Relaxed structures from a DFT study of Mo on Si's site at the C core of the basal 30° Shockley partial in SiC (P63mc)

They can include metastable forms and reference structures, such as a clean host or a free molecule. Learned potentials proposed many of the starting structures, and made any amorphous part.

The defect in the dipole's cell (C448MoSi447, charge -2, net moment 2 μB), relaxed in r2SCAN:
896
Lattice="19.1785 -20.1684 -0.681 18.2296 20.1684 0.7312 0 0 12.3107" pbc="T T T"
Si 20.818 -2.2 0.13
C 15.387 -0.333 0.069
C 17.265 -17.957 0.193
Si 20.834 -17.333 0.196
C 20.9 -5.354 0.241
Si 19.106 -4.729 0.227
C 19.056 -2.835 0.155
C 24.435 -2.8 0.183
Si 15.477 -2.219 0.185
Si 26.209 -2.137 0.195
Mo 11.771 0.288 0.175
C 15.549 -15.436 0.286
C 20.883 -15.441 0.25
Si 19.112 -14.81 0.26
C 19.139 -12.914 0.291
C 24.495 -12.92 0.315
Si 15.584 -12.289 0.325
Si 20.924 -12.29 0.292
C 15.593 -10.407 0.324
C 20.932 -10.398 0.302
Si 17.369 -9.772 0.302
Si 22.714 -9.762 0.323
C 17.363 -7.881 0.283
C 22.708 -7.86 0.317
Si 15.581 -7.259 0.299
Si 20.919 -7.244 0.283
C 15.563 -5.379 0.27
Si 13.778 -4.749 0.309
Si 24.474 -4.696 0.277
C 13.734 -2.865 0.27
C 13.805 -12.906 0.365
C 10.258 -10.393 0.429
C 26.286 -10.398 0.384
Si 12.037 -9.772 0.376
Si 28.071 -9.768 0.449
C 12.035 -7.895 0.358
Si 10.257 -7.274 0.417
Si 26.286 -7.211 0.391
C 10.255 -5.407 0.427
C 26.282 -5.298 0.358
C 28.067 -7.853 0.476
Si 8.479 -4.782 0.512
Si 29.896 -4.699 0.543
Si 10.247 -2.331 0.461
C 31.673 -5.349 0.596
C 8.473 -2.921 0.574
C 29.94 -2.801 0.603
C 10.17 -0.541 0.628
C 3.222 -2.842 0.67
Si 5.01 -2.215 0.657
Si 31.753 -2.192 0.69
C 5.081 -0.322 0.749
C 31.877 -0.297 0.837
Si 3.332 0.313 0.776
Si 8.601 0.271 0.76
Si 35.418 0.321 0.84
Si 30.141 0.344 0.91
C 3.42 2.205 0.875
Si 7.035 2.803 0.944
C 8.81 2.151 0.999
C 30.2 2.242 1.025
Si 33.737 2.845 0.962
C 7.074 4.702 0.998
Si 5.296 5.343 0.967
Si 7.108 7.864 1.041
Si 28.479 2.971 1.142
Si 10.692 5.293 1.115
Si 32.016 5.374 1.07
C 10.688 7.217 1.121
C 28.489 4.826 1.163
Si 26.709 5.421 1.24
C 26.708 7.297 1.232
Si 12.471 7.851 1.201
Si 28.487 7.906 1.173
C 12.464 9.757 1.213
Si 24.928 10.403 1.229
C 24.93 12.281 1.226
Si 12.473 12.923 1.247
C 24.999 2.252 1.314
Si 12.493 2.767 1.315
C 12.498 4.693 1.252
C 23.183 4.753 1.32
Si 16.071 5.344 1.318
Si 21.403 5.373 1.339
C 16.052 7.246 1.278
C 21.384 7.265 1.307
Si 17.826 7.874 1.3
Si 23.153 7.898 1.284
C 17.818 9.766 1.29
C 23.15 9.777 1.267
Si 14.248 10.389 1.259
Si 19.597 10.4 1.292
C 14.253 12.293 1.281
C 19.604 12.293 1.301
Si 17.829 12.916 1.309
Si 23.162 12.914 1.273
C 17.853 14.806 1.341
C 23.178 14.795 1.305
Si 16.082 15.438 1.34
Si 21.416 15.435 1.341
Si 25.074 0.353 1.435
C 14.332 2.177 1.406
C 19.708 2.215 1.422
Si 17.913 2.833 1.418
Si 23.223 2.865 1.369
C 17.865 4.725 1.351
C 16.13 17.334 1.401
Si 17.922 17.964 1.42
C 23.346 -0.297 1.523
Si 19.806 0.319 1.527
C 17.996 19.859 1.499
C 18.063 -0.324 1.565
Si 14.472 0.271 1.612
C 19.926 -17.958 1.722
Si 18.164 -17.329 1.74
C 16.397 -2.851 1.726
C 21.735 -2.823 1.691
Si 18.148 -2.211 1.68
Si 23.502 -2.182 1.686
C 18.212 -15.44 1.794
Si 16.444 -14.806 1.824
Si 21.788 -14.813 1.8
C 21.814 -12.913 1.83
Si 18.251 -12.291 1.835
C 18.26 -10.404 1.839
Si 20.039 -9.768 1.838
C 14.702 -7.893 1.848
C 20.033 -7.873 1.824
Si 18.249 -7.254 1.816
C 18.229 -5.368 1.778
C 23.584 -5.334 1.818
Si 16.44 -4.741 1.79
Si 21.784 -4.718 1.773
C 27.208 -2.72 1.815
Si 12.855 -2.281 1.848
C 12.79 -0.441 1.847
C 16.469 -12.915 1.855
Si 12.923 -12.276 1.914
Si 23.604 -12.293 1.852
C 12.929 -10.402 1.907
C 23.609 -10.394 1.869
Si 14.705 -9.776 1.867
Si 25.394 -9.759 1.914
C 25.388 -7.846 1.919
Si 12.921 -7.276 1.885
Si 23.598 -7.23 1.86
C 12.913 -5.407 1.873
Si 27.192 -4.654 1.903
Si 9.365 -9.773 1.976
C 9.364 -7.901 1.963
Si 7.591 -7.275 2.028
Si 28.966 -7.224 2.032
Si 11.132 -4.793 1.969
C 11.108 -2.928 2.006
C 7.595 -5.407 2.058
C 28.976 -5.316 2.05
Si 5.84 -4.747 2.115
Si 7.647 -2.246 2.146
Si 29.052 -2.16 2.143
Si 32.582 -4.722 2.159
C 5.862 -2.859 2.18
C 32.631 -2.825 2.228
Si 2.351 -2.206 2.22
Si 34.43 -2.201 2.267
C 7.708 -0.353 2.287
C 2.417 -0.311 2.296
Si 0.666 0.319 2.318
Si 5.973 0.296 2.318
Si 27.635 0.55 2.347
C 34.516 -0.306 2.366
Si 32.76 0.329 2.402
Si 4.333 2.826 2.435
C 29.273 -0.293 2.455
C 6.1 2.189 2.453
C 32.842 2.219 2.496
C 4.383 4.721 2.49
Si 9.772 2.721 2.613
Si 31.09 2.861 2.566
C 9.788 4.649 2.625
C 31.123 4.748 2.615
Si 7.999 5.309 2.559
C 8.005 7.226 2.584
Si 9.793 7.848 2.65
C 27.62 2.369 2.705
Si 29.368 5.418 2.694
C 29.376 7.293 2.704
C 9.786 9.758 2.678
Si 11.569 10.393 2.742
Si 25.851 2.918 2.823
C 25.827 4.791 2.797
Si 13.391 5.326 2.787
Si 24.053 5.397 2.843
C 13.376 7.235 2.756
C 18.722 7.255 2.845
C 24.043 7.282 2.82
Si 15.153 7.864 2.805
Si 20.493 7.885 2.843
Si 25.817 7.905 2.778
C 15.145 9.761 2.803
C 20.487 9.771 2.829
C 25.815 9.776 2.761
Si 16.925 10.394 2.827
Si 22.263 10.405 2.81
C 11.569 12.303 2.77
C 16.932 12.292 2.842
C 22.269 12.292 2.814
Si 15.153 12.915 2.83
Si 20.498 12.917 2.841
C 11.595 2.115 2.875
C 22.36 2.23 2.926
Si 15.229 2.814 2.932
Si 20.577 2.847 2.947
C 15.191 4.711 2.857
C 20.529 4.736 2.889
Si 18.743 5.359 2.883
C 15.178 14.808 2.862
C 20.518 14.803 2.873
Si 18.752 15.437 2.89
C 18.794 17.331 2.948
C 26.056 -0.247 2.989
Si 22.449 0.335 3.042
C 17.042 2.204 2.967
C 15.446 -0.344 3.142
C 20.707 -0.312 3.086
Si 17.167 0.306 3.09
C 19.058 -2.837 3.233
Si 20.817 -2.2 3.208
C 17.264 -17.957 3.269
Si 20.83 -17.331 3.275
C 20.881 -15.44 3.329
Si 19.11 -14.809 3.339
C 15.578 -5.393 3.348
C 20.9 -5.355 3.319
Si 19.107 -4.73 3.305
C 24.451 -2.787 3.259
Si 15.505 -2.231 3.263
Si 26.237 -2.117 3.279
Si 11.793 0.212 3.298
C 15.55 -15.436 3.363
C 13.805 -12.907 3.442
C 19.138 -12.914 3.369
C 24.497 -12.921 3.392
Si 15.584 -12.291 3.402
Si 20.924 -12.29 3.37
C 15.595 -10.41 3.401
C 20.932 -10.398 3.38
Si 17.371 -9.776 3.379
Si 22.714 -9.763 3.401
C 12.036 -7.904 3.436
C 17.369 -7.887 3.361
C 22.707 -7.862 3.395
Si 15.589 -7.269 3.377
Si 20.92 -7.245 3.361
C 26.284 -5.298 3.434
Si 13.796 -4.781 3.396
Si 24.48 -4.689 3.354
C 13.776 -2.911 3.36
C 10.256 -10.395 3.507
C 26.287 -10.401 3.461
Si 12.037 -9.779 3.454
Si 28.071 -9.768 3.526
Si 10.252 -7.297 3.494
Si 26.286 -7.211 3.468
C 10.247 -5.441 3.507
C 28.067 -7.853 3.552
Si 8.481 -4.79 3.594
Si 29.894 -4.7 3.625
Si 10.242 -2.332 3.606
C 31.673 -5.349 3.674
C 8.475 -2.92 3.661
C 3.212 -2.844 3.747
C 29.936 -2.803 3.693
Si 4.994 -2.217 3.735
Si 31.748 -2.187 3.775
C 5.045 -0.323 3.825
C 31.858 -0.293 3.934
Si 3.31 0.314 3.851
Si 8.581 0.252 3.877
Si 35.419 0.321 3.916
Si 30.101 0.352 4.005
C 3.413 2.206 3.954
Si 7.031 2.798 4.027
Si 33.737 2.845 4.039
Si 5.298 5.342 4.045
C 8.805 2.136 4.088
C 30.203 2.239 4.109
C 7.077 4.697 4.077
Si 32.016 5.373 4.147
Si 7.112 7.859 4.118
C 10.215 -0.521 4.168
Si 28.473 2.928 4.229
C 28.485 4.801 4.245
Si 10.698 5.29 4.191
C 10.691 7.213 4.197
C 12.503 4.685 4.315
Si 26.711 5.415 4.318
C 26.708 7.293 4.31
Si 12.473 7.852 4.277
Si 28.486 7.906 4.251
C 12.464 9.757 4.29
C 23.149 9.776 4.344
Si 14.248 10.389 4.336
Si 24.927 10.401 4.308
C 24.929 12.279 4.306
Si 12.472 12.923 4.324
C 24.999 2.262 4.388
Si 12.529 2.779 4.4
Si 23.224 2.866 4.444
C 17.867 4.725 4.429
C 23.182 4.754 4.397
Si 16.074 5.344 4.394
Si 21.403 5.373 4.416
C 16.053 7.245 4.354
C 21.384 7.265 4.384
Si 17.827 7.874 4.377
Si 23.153 7.898 4.361
C 17.819 9.766 4.368
Si 19.597 10.399 4.37
C 14.253 12.293 4.358
C 19.604 12.293 4.379
Si 17.829 12.915 4.387
Si 23.161 12.912 4.35
C 17.852 14.805 4.419
C 23.173 14.792 4.382
Si 16.082 15.438 4.417
Si 21.411 15.433 4.418
Si 25.114 0.37 4.496
C 14.359 2.184 4.48
C 19.711 2.216 4.501
Si 17.916 2.833 4.495
C 16.13 17.334 4.478
Si 17.921 17.964 4.497
C 23.367 -0.289 4.584
Si 19.81 0.319 4.61
C 17.995 19.86 4.575
C 18.07 -0.323 4.651
Si 14.542 0.284 4.652
C 19.922 -17.958 4.8
Si 18.162 -17.329 4.818
C 16.407 -2.854 4.809
C 21.739 -2.82 4.767
Si 18.155 -2.211 4.761
Si 23.507 -2.174 4.759
C 12.857 -0.383 4.76
C 18.21 -15.44 4.872
Si 16.443 -14.806 4.903
Si 21.788 -14.812 4.877
C 16.469 -12.915 4.933
C 21.815 -12.913 4.907
Si 18.25 -12.291 4.913
Si 23.606 -12.295 4.93
C 18.26 -10.405 4.918
C 23.609 -10.395 4.947
Si 14.709 -9.782 4.946
Si 20.039 -9.769 4.916
C 14.71 -7.903 4.925
C 20.034 -7.874 4.902
Si 18.25 -7.255 4.894
Si 23.599 -7.23 4.936
C 18.233 -5.37 4.858
C 23.586 -5.334 4.892
Si 16.446 -4.744 4.871
Si 21.786 -4.717 4.85
C 27.199 -2.73 4.896
Si 12.884 -2.274 4.888
Si 12.924 -12.277 4.992
C 12.93 -10.404 4.986
Si 25.394 -9.76 4.99
C 9.362 -7.905 5.046
C 25.389 -7.846 4.996
Si 12.931 -7.296 4.965
C 12.933 -5.439 4.951
Si 11.158 -4.845 5.026
Si 27.189 -4.657 4.981
C 11.174 -3.021 5.032
Si 9.364 -9.776 5.056
Si 7.59 -7.275 5.108
Si 28.965 -7.225 5.11
C 7.592 -5.406 5.136
C 28.974 -5.32 5.129
Si 5.833 -4.751 5.192
Si 32.584 -4.723 5.236
Si 7.612 -2.244 5.221
Si 29.022 -2.148 5.222
C 5.843 -2.867 5.255
C 32.636 -2.828 5.303
Si 2.347 -2.207 5.3
Si 34.433 -2.201 5.344
C 7.615 -0.357 5.341
C 2.409 -0.312 5.377
C 34.524 -0.306 5.442
Si 0.66 0.319 5.397
Si 5.927 0.299 5.391
C 29.161 -0.262 5.516
Si 32.772 0.33 5.472
C 6.092 2.188 5.531
Si 4.33 2.829 5.514
C 32.845 2.22 5.574
Si 31.095 2.863 5.641
C 4.383 4.722 5.567
Si 8.004 5.304 5.637
Si 9.798 2.723 5.687
C 9.796 4.65 5.7
C 31.125 4.75 5.692
C 8.008 7.223 5.662
Si 9.794 7.847 5.727
C 27.591 2.372 5.778
Si 29.37 5.42 5.764
C 13.376 7.233 5.829
C 29.376 7.294 5.779
C 9.786 9.758 5.754
C 25.814 9.775 5.839
Si 11.569 10.393 5.819
C 11.569 12.303 5.848
C 10.25 -0.527 5.92
C 11.642 2.148 5.936
Si 25.837 2.929 5.899
C 15.193 4.714 5.935
C 25.821 4.797 5.877
Si 13.392 5.325 5.863
Si 24.049 5.4 5.921
C 18.722 7.255 5.923
C 24.041 7.283 5.898
Si 15.153 7.864 5.881
Si 20.493 7.884 5.921
Si 25.816 7.904 5.855
C 15.144 9.76 5.881
C 20.487 9.771 5.907
Si 16.925 10.394 5.905
Si 22.263 10.404 5.889
C 16.932 12.292 5.92
C 22.268 12.291 5.893
Si 15.154 12.915 5.907
Si 20.497 12.917 5.919
C 15.179 14.808 5.94
C 25.949 -0.284 6.046
C 17.045 2.205 6.046
C 22.364 2.23 6.005
Si 15.238 2.818 6.013
Si 20.579 2.847 6.025
C 20.53 4.736 5.967
Si 18.744 5.359 5.961
C 20.516 14.802 5.952
Si 18.75 15.437 5.968
C 18.791 17.331 6.027
Si 22.462 0.336 6.112
Si 27.59 0.554 6.141
C 15.433 -0.337 6.22
C 20.719 -0.311 6.164
Si 11.885 0.248 6.195
Si 17.163 0.308 6.173
C 17.264 -17.957 6.349
C 19.063 -2.836 6.313
C 24.434 -2.799 6.339
Si 15.506 -2.224 6.34
Si 20.822 -2.199 6.287
Si 20.829 -17.331 6.353
C 15.549 -15.436 6.442
C 20.881 -15.44 6.406
Si 19.11 -14.809 6.416
C 19.138 -12.914 6.447
Si 20.924 -12.29 6.448
C 17.367 -7.885 6.44
Si 20.92 -7.245 6.439
C 15.574 -5.386 6.426
C 20.902 -5.355 6.397
Si 19.109 -4.73 6.384
Si 24.474 -4.696 6.432
C 13.769 -2.883 6.424
Si 26.209 -2.137 6.351
C 13.804 -12.907 6.521
C 24.5 -12.925 6.469
Si 15.584 -12.291 6.481
C 15.594 -10.41 6.481
C 20.932 -10.398 6.458
C 26.287 -10.401 6.538
Si 12.037 -9.779 6.533
Si 17.37 -9.775 6.458
Si 22.714 -9.763 6.479
C 12.035 -7.905 6.515
C 22.708 -7.861 6.472
Si 15.587 -7.266 6.455
Si 26.286 -7.211 6.546
C 26.282 -5.298 6.513
Si 13.792 -4.766 6.467
Si 10.269 -2.324 6.516
C 10.256 -10.396 6.586
Si 28.071 -9.768 6.603
C 28.067 -7.853 6.63
Si 10.253 -7.291 6.575
C 10.251 -5.433 6.579
Si 8.486 -4.778 6.664
Si 29.896 -4.699 6.698
C 8.491 -2.904 6.712
C 31.673 -5.349 6.751
C 3.211 -2.845 6.825
C 29.94 -2.801 6.758
Si 4.992 -2.216 6.814
Si 31.753 -2.192 6.845
Si 8.684 0.22 6.823
C 5.033 -0.324 6.905
Si 3.305 0.315 6.933
C 31.878 -0.297 6.993
Si 35.417 0.321 6.997
C 3.411 2.207 7.031
Si 30.141 0.344 7.066
Si 7.052 2.777 7.099
Si 33.736 2.845 7.118
Si 5.304 5.335 7.121
C 8.846 2.11 7.151
C 30.2 2.242 7.181
C 7.088 4.684 7.152
Si 32.015 5.373 7.226
Si 7.113 7.858 7.195
Si 28.479 2.971 7.297
C 28.489 4.826 7.319
Si 10.699 5.294 7.272
C 10.691 7.217 7.275
Si 28.486 7.903 7.33
C 12.504 4.696 7.393
Si 26.708 5.42 7.396
C 16.054 7.248 7.432
C 26.707 7.295 7.388
Si 12.473 7.855 7.352
Si 23.153 7.898 7.439
C 12.464 9.759 7.366
C 17.819 9.766 7.446
C 23.149 9.776 7.423
Si 14.249 10.39 7.414
Si 19.597 10.4 7.448
Si 24.927 10.401 7.386
C 14.254 12.293 7.436
C 24.929 12.28 7.385
Si 12.473 12.923 7.402
Si 23.16 12.912 7.429
C 25 2.252 7.47
Si 12.534 2.793 7.481
Si 23.223 2.865 7.525
C 17.867 4.726 7.507
C 23.182 4.753 7.476
Si 16.074 5.347 7.473
Si 21.402 5.372 7.495
C 21.384 7.265 7.463
Si 17.827 7.875 7.455
C 19.604 12.293 7.457
Si 17.829 12.916 7.465
C 17.852 14.805 7.497
C 23.173 14.791 7.462
Si 16.082 15.438 7.495
Si 21.411 15.433 7.497
Si 25.075 0.353 7.592
C 14.357 2.191 7.556
C 19.711 2.216 7.578
Si 17.916 2.835 7.575
C 16.129 17.334 7.558
Si 17.921 17.964 7.577
C 18.07 -0.322 7.726
C 23.347 -0.297 7.681
Si 14.486 0.29 7.72
Si 19.811 0.32 7.687
C 17.993 19.859 7.657
C 21.735 -2.823 7.849
Si 18.153 -2.21 7.839
Si 23.503 -2.181 7.843
C 12.749 -0.356 7.771
C 19.924 -17.958 7.878
Si 18.164 -17.329 7.896
C 18.211 -15.44 7.95
C 18.231 -5.368 7.935
Si 16.443 -4.74 7.948
Si 21.784 -4.718 7.93
C 16.403 -2.849 7.886
Si 12.849 -2.239 7.945
Si 16.444 -14.806 7.981
Si 21.79 -14.814 7.953
C 16.469 -12.915 8.012
C 21.815 -12.914 7.984
Si 18.251 -12.291 7.991
Si 23.606 -12.295 8.006
C 18.26 -10.404 7.996
C 23.609 -10.395 8.023
Si 14.705 -9.775 8.023
Si 20.039 -9.768 7.994
C 14.702 -7.892 8.002
C 20.033 -7.873 7.98
Si 12.921 -7.275 8.04
Si 18.249 -7.253 7.972
Si 23.599 -7.23 8.015
C 12.913 -5.407 8.021
C 23.585 -5.334 7.974
C 27.208 -2.72 7.97
Si 12.923 -12.276 8.071
C 12.929 -10.402 8.065
Si 9.365 -9.771 8.135
Si 25.394 -9.759 8.067
C 9.364 -7.899 8.125
C 25.389 -7.846 8.074
Si 11.138 -4.778 8.089
Si 27.192 -4.654 8.058
C 11.121 -2.91 8.072
Si 7.592 -7.269 8.184
Si 28.966 -7.224 8.187
C 7.598 -5.399 8.209
C 28.976 -5.316 8.205
Si 5.841 -4.744 8.267
Si 32.582 -4.722 8.315
C 5.863 -2.859 8.325
Si 7.649 -2.234 8.288
Si 29.052 -2.16 8.299
C 32.631 -2.825 8.384
Si 2.35 -2.207 8.379
Si 34.43 -2.201 8.424
C 7.703 -0.353 8.362
Si 5.978 0.292 8.436
C 2.413 -0.312 8.46
C 34.516 -0.306 8.524
Si 0.664 0.319 8.478
Si 27.636 0.55 8.502
C 29.274 -0.293 8.61
Si 32.76 0.329 8.559
C 6.104 2.184 8.601
Si 4.338 2.824 8.587
C 4.386 4.719 8.643
C 32.842 2.219 8.652
Si 31.09 2.861 8.722
Si 8.004 5.305 8.714
C 8.006 7.226 8.739
Si 9.799 2.714 8.764
C 9.793 4.652 8.775
C 31.123 4.748 8.771
Si 9.792 7.85 8.804
C 9.786 9.76 8.831
C 27.62 2.369 8.86
Si 13.394 5.342 8.938
Si 29.369 5.418 8.85
C 13.378 7.245 8.903
C 29.376 7.293 8.86
Si 25.817 7.905 8.933
C 25.816 9.776 8.917
Si 11.569 10.393 8.897
C 11.57 12.303 8.925
C 11.638 2.168 9.003
Si 25.851 2.918 8.979
C 15.191 4.718 9.011
C 20.528 4.736 9.045
C 25.827 4.791 8.953
Si 18.742 5.359 9.04
Si 24.053 5.398 8.999
C 18.721 7.256 9.002
C 24.043 7.282 8.976
Si 15.154 7.868 8.959
Si 20.492 7.885 8.999
C 15.146 9.763 8.959
C 20.486 9.771 8.985
Si 16.926 10.395 8.983
Si 22.263 10.405 8.967
C 16.933 12.293 8.998
C 22.268 12.292 8.971
Si 15.153 12.915 8.985
Si 20.497 12.917 8.998
C 15.178 14.809 9.018
C 20.517 14.802 9.031
Si 18.751 15.437 9.047
C 26.057 -0.247 9.145
C 17.041 2.207 9.123
C 22.358 2.23 9.083
Si 15.232 2.821 9.094
Si 20.576 2.847 9.104
C 18.793 17.331 9.105
C 20.705 -0.311 9.246
Si 17.15 0.309 9.239
Si 22.447 0.335 9.2
C 15.415 -0.332 9.275
Si 11.811 0.263 9.287
C 17.265 -17.957 9.426
Si 20.835 -17.334 9.429
C 19.056 -2.835 9.393
C 24.451 -2.787 9.416
Si 15.486 -2.22 9.411
Si 20.816 -2.199 9.367
Si 26.237 -2.117 9.435
C 15.55 -15.436 9.519
C 20.883 -15.441 9.483
Si 19.112 -14.81 9.494
C 19.139 -12.914 9.525
C 24.496 -12.921 9.547
Si 20.925 -12.29 9.525
C 20.932 -10.398 9.536
Si 17.369 -9.772 9.535
C 17.364 -7.882 9.516
C 22.707 -7.862 9.55
Si 15.583 -7.26 9.532
Si 20.919 -7.244 9.517
C 15.567 -5.381 9.502
C 20.899 -5.354 9.476
Si 13.782 -4.753 9.537
Si 19.105 -4.729 9.463
Si 24.481 -4.689 9.51
C 13.746 -2.875 9.484
C 10.22 -0.469 9.478
C 13.806 -12.906 9.598
Si 15.584 -12.288 9.558
C 15.593 -10.406 9.558
C 26.286 -10.398 9.615
Si 12.036 -9.772 9.61
Si 22.714 -9.763 9.556
C 12.034 -7.894 9.591
Si 10.256 -7.272 9.648
Si 26.286 -7.211 9.623
C 26.284 -5.298 9.589
Si 10.243 -2.246 9.634
C 10.257 -10.392 9.664
Si 28.071 -9.767 9.681
C 28.067 -7.852 9.708
C 10.255 -5.405 9.65
Si 8.487 -4.765 9.742
C 31.672 -5.349 9.83
Si 29.894 -4.7 9.78
C 8.485 -2.9 9.797
C 29.936 -2.803 9.849
C 3.222 -2.842 9.901
Si 5.01 -2.215 9.887
Si 31.748 -2.187 9.93
Si 8.671 0.251 9.935
C 5.077 -0.323 9.973
Si 3.331 0.312 10.006
C 31.858 -0.293 10.089
Si 35.42 0.321 10.073
C 3.421 2.204 10.107
Si 30.101 0.352 10.161
C 8.816 2.145 10.228
Si 7.044 2.794 10.172
Si 33.737 2.845 10.195
C 7.077 4.698 10.229
Si 5.3 5.341 10.197
C 30.203 2.239 10.265
Si 10.693 5.303 10.347
Si 32.017 5.374 10.303
Si 7.109 7.863 10.271
Si 28.473 2.928 10.384
C 28.485 4.802 10.4
C 10.687 7.224 10.351
Si 12.472 7.853 10.432
Si 28.487 7.908 10.407
C 12.465 9.758 10.445
C 24.999 2.262 10.544
Si 12.516 2.827 10.537
C 12.505 4.725 10.459
Si 26.711 5.416 10.474
C 16.051 7.247 10.511
C 21.384 7.265 10.54
C 26.709 7.294 10.465
Si 17.825 7.875 10.534
Si 23.153 7.898 10.516
C 17.818 9.766 10.524
C 23.15 9.777 10.5
Si 14.248 10.39 10.492
Si 19.597 10.4 10.526
Si 24.928 10.404 10.463
C 14.253 12.293 10.514
C 19.604 12.293 10.535
C 24.93 12.282 10.46
Si 12.473 12.923 10.48
Si 17.829 12.916 10.543
Si 23.162 12.915 10.506
C 23.177 14.795 10.538
C 14.346 2.2 10.634
Si 23.224 2.866 10.6
C 17.864 4.725 10.586
C 23.182 4.754 10.553
Si 16.069 5.345 10.553
Si 21.403 5.373 10.572
C 17.853 14.805 10.575
Si 16.083 15.438 10.573
Si 21.416 15.435 10.574
C 16.131 17.334 10.634
C 23.367 -0.289 10.74
Si 25.114 0.37 10.652
C 19.706 2.215 10.658
Si 17.91 2.833 10.654
Si 17.923 17.964 10.654
C 17.997 19.859 10.735
C 12.805 -0.37 10.78
C 18.047 -0.321 10.805
Si 14.491 0.295 10.791
Si 19.796 0.319 10.766
C 21.738 -2.82 10.923
Si 18.14 -2.209 10.916
Si 23.507 -2.174 10.915
C 19.928 -17.959 10.955
Si 18.165 -17.33 10.973
C 18.212 -15.44 11.027
Si 21.789 -14.813 11.032
Si 18.246 -7.252 11.049
C 18.225 -5.366 11.012
C 23.585 -5.334 11.048
Si 16.435 -4.736 11.025
Si 21.785 -4.716 11.006
C 16.386 -2.845 10.963
Si 12.843 -2.221 11.026
Si 16.445 -14.806 11.058
C 16.469 -12.915 11.089
C 21.815 -12.913 11.062
Si 12.924 -12.274 11.147
Si 18.251 -12.29 11.068
Si 23.605 -12.293 11.084
C 12.928 -10.399 11.141
C 18.26 -10.403 11.073
C 23.609 -10.394 11.102
Si 14.704 -9.773 11.101
Si 20.038 -9.768 11.071
Si 25.394 -9.759 11.145
C 14.701 -7.889 11.08
C 20.031 -7.872 11.057
Si 12.921 -7.268 11.117
Si 23.599 -7.23 11.091
C 12.912 -5.399 11.099
Si 27.19 -4.658 11.136
C 27.199 -2.731 11.052
Si 9.367 -9.766 11.21
C 9.367 -7.891 11.199
C 25.389 -7.845 11.152
Si 11.137 -4.769 11.174
C 11.113 -2.909 11.179
Si 7.593 -7.269 11.259
Si 28.966 -7.225 11.266
C 7.598 -5.401 11.285
C 28.974 -5.32 11.284
Si 5.843 -4.743 11.345
Si 32.584 -4.723 11.392
C 5.866 -2.857 11.408
Si 7.652 -2.233 11.369
Si 29.022 -2.148 11.378
C 32.636 -2.828 11.459
Si 2.357 -2.206 11.455
Si 34.433 -2.201 11.5
C 2.427 -0.312 11.533
C 7.715 -0.345 11.477
Si 5.989 0.297 11.528
C 34.523 -0.306 11.598
Si 0.672 0.318 11.553
Si 32.772 0.33 11.627
C 29.161 -0.263 11.671
C 6.105 2.19 11.68
C 32.845 2.22 11.729
Si 4.339 2.826 11.665
C 4.385 4.721 11.722
Si 9.763 2.766 11.825
Si 31.095 2.863 11.796
C 31.125 4.75 11.847
Si 7.991 5.324 11.79
C 7.999 7.237 11.817
C 27.591 2.372 11.933
C 9.769 4.686 11.853
Si 29.37 5.421 11.919
C 29.377 7.295 11.934
Si 9.79 7.85 11.883
C 9.786 9.76 11.91
C 11.578 2.32 12.039
C 25.821 4.798 12.032
Si 13.385 5.326 12.024
C 13.374 7.236 11.989
Si 15.151 7.864 12.039
Si 25.817 7.907 12.01
C 15.144 9.761 12.037
C 25.817 9.779 11.993
Si 11.569 10.393 11.976
Si 22.263 10.405 12.044
C 11.57 12.303 12.004
C 22.269 12.293 12.048
Si 25.837 2.929 12.054
C 15.186 4.712 12.094
C 20.529 4.736 12.122
Si 18.743 5.359 12.117
Si 24.05 5.401 12.076
C 18.722 7.255 12.079
C 24.042 7.285 12.053
Si 20.493 7.885 12.077
C 20.487 9.771 12.063
Si 16.925 10.394 12.06
C 16.932 12.292 12.076
Si 15.154 12.915 12.063
Si 20.498 12.918 12.075
C 15.179 14.808 12.096
C 20.519 14.804 12.107
Si 18.753 15.438 12.124
C 25.95 -0.285 12.2
C 17.033 2.205 12.204
C 22.362 2.23 12.16
Si 15.221 2.813 12.172
Si 20.577 2.846 12.18
C 18.797 17.332 12.182
C 20.712 -0.312 12.316
Si 17.132 0.307 12.329
Si 22.458 0.335 12.266
Si 27.59 0.554 12.296
